{"compound": "ordered Ga0.625Al0.375Te0.125Se0.875", "space_group": "P3m1", "system": "Br-on-Se substitution (Br_Se) (site 3 of 7), 1 in 21", "method": "rVV10", "remark": "doubtful", "net spin moment of the cell [μB]": 0.500, "largest spin moment on one atom [μB]": 0.029}
{"compound": "Ta2MoO6", "space_group": "P4_2/mnm", "system": "(001) facet, 17.0 Å film", "method": "DFT-r2SCAN", "surface energy [J/m²]": 2.43}
{"compound": "Zr3Cu4Si4", "space_group": "C2/m", "system": "Ta substituting for Zr (12-fold site), 1 in 9", "method": "PET-OMat-S (machine-learned potential)", "substitution energy [eV]": 1.41}
{"compound": "Ba2CuF6", "space_group": "Cmce", "system": "neutral Cu vacancy, 36-atom cell, from the pure elements", "method": "DFT-r2SCAN", "remark": "doubtful", "formation energy [eV]": 3.80}
{"compound": "RbIrTe2", "space_group": "R-3m", "system": "(11-20) surface, 6.2 Å film", "method": "DFT-PBEsol", "surface energy [J/m²]": 0.63}
{"compound": "Fr3FeF6", "space_group": "Fm-3m", "system": "(110) surface, 13.5 Å film", "method": "DFT-PBEsol", "ionization potential [eV]": 4.83}
{"compound": "ordered Cd0.8Hg0.2Te", "space_group": "Cm", "system": "(010) facet, 6.9 Å film", "method": "WC", "electron affinity [eV]": 3.72}
{"compound": "WRh3", "space_group": "P6_3/mmc", "system": "Ir-on-W substitution (Ir_W), 1 in 6", "method": "DFT-HSE06", "density of states within about 0.4 eV of the Fermi level [states/eV per atom]": 0.677}
{"compound": "ordered Ag2Si0.5Ge0.5Te3", "space_group": "Cm", "method": "DFT-HSE06", "formation energy [eV per atom]": -0.16}
{"compound": "W3Si5C8", "space_group": "Cm", "system": "Al substituting for Si (site 5 of 5), 1 in 10", "method": "DFT-PBEsol", "substitution energy [eV]": 0.43}
{"compound": "CoAg2Cu2", "space_group": "Fmmm", "method": "TM", "net magnetic moment [μB per atom]": 0.32}
{"compound": "Nb5V", "space_group": "C2/m", "system": "(010) facet, 13.6 Å film", "method": "DFT-r2SCAN", "remark": "doubtful: it includes the strain energy of another functional's geometry", "surface energy [J/m²]": 2.10}
{"compound": "In2Ga4PSb5", "space_group": "P3m1", "method": "HISS", "calculated gap between filled and empty levels [eV]": 0.000}
{"compound": "magnesium metagermanate ilmenite", "method": "TM", "hole mass (harmonic mean over directions) [m_e]": 1.945}
{"compound": "Ag2Sn", "space_group": "I4/mmm", "system": "(100) facet, 9.1 Å film", "method": "r2SCAN+SOC", "density of states within about 0.2 eV of the Fermi level [states/eV per atom]": 0.304}
{"compound": "Mg3PtGa3Ge2", "space_group": "P-62m", "system": "(10-10) facet, 17.5 Å film", "method": "BEEF-vdW", "calculated band gap [eV]": 0.00}